corundum-type gallium sesquioxide, +0.5% biaxial strain in the (0001) plane | PBE | perpendicular strain ε<sub>⊥</sub> along the (0001) normal -0.352 %
SnGe2Se3 (space group P-3m1), +1% biaxial strain in the (0001) plane | PBEsol | perpendicular strain ε<sub>⊥</sub> along the (0001) normal -0.917 %
Mg<sub>2</sub>AsCl (space group P3m1), -1.2% biaxial strain in the (0001) plane | PBEsol | perpendicular strain ε<sub>⊥</sub> along the (0001) normal 0.639 %
InGaNSb (space group P3m1), -2% biaxial strain in the (0001) plane | PBEsol | perpendicular strain ε<sub>⊥</sub> along the (0001) normal 1.722 %
ScGe<sub>2</sub>BiSe<sub>5</sub> (space group P3m1), +1% biaxial strain in the (0001) plane | rev-vdW-DF2 | perpendicular strain ε<sub>⊥</sub> along the (0001) normal -0.942 %
ordered CdS<sub>0.75</sub>Te<sub>0.25</sub> (space group P3m1), -1.2% biaxial strain in the (0001) plane | PBEsol | perpendicular strain ε<sub>⊥</sub> along the (0001) normal 1.090 %
Ag<sub>7</sub>In<sub>3</sub> (space group P3m1), -0.75% biaxial strain in the (0001) plane | PBE+D3(BJ) | perpendicular strain ε<sub>⊥</sub> along the (0001) normal 0.650 %
MoReS<sub>3</sub>Se (space group P3m1), +3.6% biaxial strain in the (0001) plane | PBE+D3(BJ) | perpendicular strain ε<sub>⊥</sub> along the (0001) normal -1.965 %
WMo<sub>3</sub>S<sub>4</sub>Se<sub>4</sub> (space group P3m1), +1.2% biaxial strain in the (0001) plane | PBE+D3(BJ) | perpendicular strain ε<sub>⊥</sub> along the (0001) normal -0.431 %
InGa<sub>3</sub>Te<sub>2</sub>Se<sub>2</sub> (space group P3m1), +1% biaxial strain in the (0001) plane | PBE+D3(BJ) | perpendicular strain ε<sub>⊥</sub> along the (0001) normal -0.779 %
ordered ZnS<sub>0.5</sub>Se<sub>0.5</sub> (space group P3m1), +1.5% biaxial strain in the (0001) plane | r2SCAN | perpendicular strain ε<sub>⊥</sub> along the (0001) normal -0.830 %
ordered MoS<sub>0.5</sub>Te<sub>1.5</sub> (space group P-3m1), -0.75% biaxial strain in the (0001) plane | rev-vdW-DF2 | perpendicular strain ε<sub>⊥</sub> along the (0001) normal 0.332 %
ZrMoCN (space group P-3m1), +1.5% biaxial strain in the (0001) plane | PBEsol | perpendicular strain ε<sub>⊥</sub> along the (0001) normal -1.215 %
PbSnSTe (space group R3m), -0.5% biaxial strain in the (0001) plane | PBEsol | perpendicular strain ε<sub>⊥</sub> along the (0001) normal 0.538 %
In<sub>4</sub>P<sub>2</sub>AsSb (space group R3m), +1.6% biaxial strain in the (0001) plane | PBE | perpendicular strain ε<sub>⊥</sub> along the (0001) normal -0.879 %
In<sub>4</sub>P<sub>2</sub>NSb (space group R3m), +1% biaxial strain in the (0001) plane | r2SCAN | perpendicular strain ε<sub>⊥</sub> along the (0001) normal -0.621 %